Computed values

GAM predicts that BaCuZnAl [R3m] has an electronic density of states near the Fermi level (within about 0.2 eV) of 0.547 states/eV per atom and an average Fermi velocity of 4.894 10⁵ m/s.
HSE06 predicts that PdCu4 [P42/m] (+2.4% biaxial strain in the (001) plane) has a calculated band gap of 0.00 eV.